- one Co adatom on surface-alloyed Ru(0001) (top-layer atomic ratio Co:Ru = 1:3): transition-state theory on PBEsol (remark: not checked against measurements; the added element's arrangement is assumed) rate per path of hopping in the easiest direction (25 °C) 350000 s⁻¹, rate per path of hopping in the easiest direction (100 °C) 8.8e+06 s⁻¹, rate per path of hopping in the easiest direction (250 °C) 3.4e+08 s⁻¹, rate per path of hopping in the easiest direction (400 °C) 2.6e+09 s⁻¹
- the reaction HCl* → Cl* + H* on Ni/Si-terminated NiSi(111) precovered with 2.6 Si per nm², 1.16 nm² cell: r2SCAN+rVV10//rev-vdW-DF2 (remark: not checked against measurements) reaction energy (each species adsorbed separately) -1.53 eV
- gas-phase reaction BiH2(SH) → BiH + H2S: ωB97M-V//PBE0-D3(BJ) (remark: not checked against measurements; spin-orbit coupling is treated only roughly) reaction enthalpy at 298 K 47.3 kJ/mol, Gibbs energy of reaction at 298 K and 1 bar 13 kJ/mol, Gibbs energy of reaction at 500 K and 1 bar -11 kJ/mol, Gibbs energy of reaction at 700 K and 1 bar -34 kJ/mol
- the gas-phase dissociative ionization e⁻ + TaCl2(OMe) → TaCl2⁺ + OCH3 + 2 e⁻: r2SCAN-D4//ωB97X-D3(BJ) (remark: not checked against measurements) thermochemical threshold energy at 0 K 12.62 eV